{"formula": "Y2Zn2In3", "sg": "Cmcm", "xc": "r²SCAN", "interband contribution to ε_2 at 0.5 eV": 32, "interband contribution to ε_2 at 0.75 eV": 32, "interband contribution to ε_2 at 1 eV": 38, "interband contribution to ε_2 at 1.25 eV": 33, "interband contribution to ε_2 at 1.5 eV": 26, "interband contribution to ε_2 at 2 eV": 28}
{"formula": "MnCoNiIn", "sg": "F-43m", "xc": "r²SCAN", "interband contribution to ε_2 at 3 eV": 16, "interband contribution to ε_2 at 5 eV": 6.5}